First-principles data

- Si(100)-p(2×2) (clean, buckled dimers), surface Si atom (bonded to 3 Si, and to Pt of the adsorbate; 0.3 Å below the adsorbate-free surface's top heavy atom) beside reacted Pt(MeCp)Me3 (split into C8H13Pt (on Si) and CH3 (on Si)), areal coverage of 0.85 per square nanometer: PBEsol ΔSCF on r2SCAN+rVV10 geometries (remark: its lab check passed, but had no case like this; other products may be lower) Si 2p3/2 binding energy (referenced to the vacuum level of the adsorbate-free surface, calibrated to one measured line) 104.86 eV, Si 2p3/2 CLS relative to the substrate component 0.52 eV
- surface of dried amorphous SiO₂, with exposed Si atoms under strain and 1.4 free OH per square nanometre, surface Si atom (bonded to 4 O, and to N of the adsorbate; 1.5 Å below the adsorbate-free surface's top heavy atom) beside intact adsorbed BuNH2, areal coverage of 0.69 per square nanometer: HSE06 ΔSCF on r2SCAN+rVV10 geometries (remark: its lab check passed, but had no case like this; one small patch, and a learned potential made the glass; the surface is metastable, as it has a lower form) Si 2p3/2 binding energy (referenced to the vacuum level of the adsorbate-free surface, calibrated to one measured line) 109.30 eV, Si 2p3/2 CLS relative to the substrate component 0.45 eV